Calculated properties

DFT-PBE predicts that HfTaSiGe [Pmmm, no. 47] has a calculated bandgap of 0.0 eV.
DFT (r2SCAN) gives LiCdF3 [Pm-3m, no. 221] a Hill-averaged Poisson ratio of 0.293, a polycrystalline longitudinal sound velocity of 5.446 km s⁻¹, a polycrystalline transverse sound velocity of 2.946 km s⁻¹ and an elastic-constant Debye temperature T_D of 456.6 K.